DFT results

Formula  Space group  System  Functional  Remark  Result  measured
Gd3Y13O24  P1  (11-3) surface  r²SCAN  -  surface formation energy 1.07 J/m^2  -
Ge3N4  Pmn2_1, #31  -  r²SCAN  -  formation enthalpy -0.07 eV atom⁻¹  Ge3N4 (phase not stated): formation enthalpy -61.9 kJ/mol (298 K)
TbNiC2  Amm2, #38  (1 0 2) face, ISPIN = 1  r²SCAN  -  surface formation energy 1.66 J/m^2  -
Na4Sr(CN2)3  Im-3m, #229  (3 1 0) face  r²SCAN  may be polar  surface formation energy 0.74 J/m^2  -